Simulation summary

ωB97M-V//ωB97X-D3(BJ) run on gas-phase dissociative ionization e⁻ + iPr-amd → CH3CHNC(CH3)NCH(CH3)2⁺ + CH3 + 2 e⁻, parent molecule: the neutral radical of the N,N'-diisopropylacetamidinato ligand (remark: not checked against measurements) finished: thermochemical onset at 0 K = 9.10 eV
r²SCAN-D4//ωB97X-D3(BJ) run on e + SiO2 → O + SiO+ + 2e (dissociative ionization, gas phase) (remark: not checked against measurements) finished: thermochemical onset at 0 K = 15.91 eV
PBE0-D3(BJ)//ωB97X-D3(BJ) run on the gas-phase ion-pair formation e⁻ + CrO2F2 → CrO2F⁺ + F⁻ + e⁻ (remark: not checked against measurements) finished: thermochemical onset at 0 K = 12.06 eV
CCSD(T)//ωB97X-D3(BJ) run on gas-phase dissociative electron attachment e⁻ + GeHEt2 → GeEt2⁻ + H (remark: not checked against measurements) finished: thermochemical onset at 0 K = 1.68 eV
ωB97M-V//ωB97X-D3(BJ) run on gas-phase ion-pair formation e⁻ + MgHEt → MgH⁺ + C2H5⁻ + e⁻ (remark: not checked against measurements) finished: thermochemical onset at 0 K = 9.57 eV
B2GP-PLYP-D3(BJ)//ωB97X-D3(BJ) run on the gas-phase dissociative ionization e⁻ + PMe2(iPr) → PMe(iPr)⁺ + CH3 + 2 e⁻ (remark: not checked against measurements) finished: thermochemical onset at 0 K = 10.43 eV
ωB97M-V//ωB97X-D3(BJ) run on gas-phase ion-pair formation e⁻ + SnEt → Sn⁻ + C2H5⁺ + e⁻ (remark: not checked against measurements) finished: thermochemical onset at 0 K = 8.92 eV
PBE0-D3(BJ)//ωB97X-D3(BJ) run on gas-phase DEA reaction IrCl2 + e⁻ → IrCl⁻ + Cl (remark: not checked against measurements; a ground state's spin is unsure) finished: thermochemical onset at 0 K = 2.18 eV
CCSD(T)//ωB97X-D3(BJ) run on dissociative electron attachment to gas-phase Si2H5Cl producing SiH2Cl⁻ and SiH3, parent molecule: chlorodisilane (remark: not checked against measurements) finished: thermochemical onset at 0 K = 1.40 eV
ωB97M-V//ωB97X-D3(BJ) run on gas-phase dissociative ionization e⁻ + Ru(dmae)2 → Ru(dmae)⁺ + dmae + 2 e⁻, dmae: 2-dimethylaminoethoxo (remark: not checked against measurements; a ground state's spin is unsure) finished: thermochemical onset at 0 K = 10.84 eV
CCSD(T)//ωB97X-D3(BJ) run on gas-phase dissociative ionization e⁻ + nBuNH2 → CH3CH2CH2CHNH2⁺ + H + 2 e⁻, parent molecule: butylamine finished: thermochemical onset at 0 K = 9.41 eV
r²SCAN-D4//ωB97X-D3(BJ) run on the gas-phase dissociative ionization e⁻ + Cr(PF3)2 → Cr(PF3) + PF3⁺ + 2 e⁻ (remark: not checked against measurements) finished: thermochemical onset at 0 K = 11.49 eV
PBE0-D3(BJ)//ωB97X-D3(BJ) run on gas-phase dissociative electron attachment e⁻ + SnMeI2 → SnI2 + CH3⁻ (remark: not checked against measurements) finished: thermochemical onset at 0 K = 1.19 eV
PBE0-D3(BJ)//ωB97X-D3(BJ) run on gas-phase DEA reaction SbOF + e⁻ → SbO⁻ + F (remark: not checked against measurements) finished: thermochemical onset at 0 K = 2.95 eV
ωB97M-V//ωB97X-D3(BJ) run on gas-phase DEA reaction CoCl(CO)3 + e⁻ → Co(CO)3⁻ + Cl (remark: not checked against measurements; far from the other functionals; the double hybrid and the other functionals disagree; a ground state's spin is unsure) finished: thermochemical onset at 0 K = 2.36 eV
ωB97M-V//ωB97X-D3(BJ) run on gas-phase dissociative ionization e⁻ + Ge(allyl)Cl3 → GeCl3⁺ + allyl + 2 e⁻ (remark: not checked against measurements) finished: thermochemical onset at 0 K = 11.15 eV
r²SCAN-D4//ωB97X-D3(BJ) run on gas-phase dissociative ionization e⁻ + Mo(NtBu)2H2 → Mo(NtBu)H2⁺ + NtBu + 2 e⁻ (remark: not checked against measurements; the double hybrid and the other functionals disagree) finished: thermochemical onset at 0 K = 11.72 eV
r²SCAN-D4//ωB97X-D3(BJ) run on e + GaHF → H + GaF+ + 2e (dissociative ionization, gas phase) (remark: not checked against measurements) finished: thermochemical onset at 0 K = 11.49 eV
r²SCAN-D4//ωB97X-D3(BJ) run on non-resonant production of the fragment ion pair Cu⁻ + CO⁺ by electron impact on gaseous Cu(CO) (remark: not checked against measurements) finished: thermochemical onset at 0 K = 13.54 eV
CCSD(T)//ωB97X-D3(BJ) run on dissociative (e,2e) ionization of gas-phase Co(CO)(NO) to NO⁺ and neutral Co(CO) (remark: not checked against measurements; some of this molecule's thresholds have a large triples correction) finished: thermochemical onset at 0 K = 11.27 eV
r²SCAN-D4//ωB97X-D3(BJ) run on reaction Sc(OH)2(g) + e⁻ → Sc(OH)⁺(g) + OH⁻(g) + e⁻ (remark: not checked against measurements) finished: thermochemical onset at 0 K = 9.73 eV
r²SCAN-D4//ωB97X-D3(BJ) run on formation of the CCl⁺/I⁻ ion pair in electron collisions with free CClI molecules (remark: not checked against measurements) finished: thermochemical onset at 0 K = 8.12 eV
ωB97M-V//ωB97X-D3(BJ) run on gas-phase ion-pair formation e⁻ + MoO2(OiPr) → MoO(OiPr)⁺ + O⁻ + e⁻ (remark: not checked against measurements) finished: thermochemical onset at 0 K = 12.19 eV
B2GP-PLYP-D3(BJ)//ωB97X-D3(BJ) run on gas-phase dissociative electron attachment e⁻ + SiH2(NHtBu) → SiH(NHtBu) + H⁻ (remark: not checked against measurements) finished: thermochemical onset at 0 K = 1.62 eV